Calculated properties

Q: What does SevenNet-l3i5+D3(BJ) (machine-learned potential) give for Hf1 Pt2 S2 Se4 in C2/m?
A: The modulus of rigidity (Hill average) is 20.33 GPa, the VRH Young's modulus is 53.77 GPa and the Poisson's ratio (Voigt–Reuss–Hill average) is 0.322.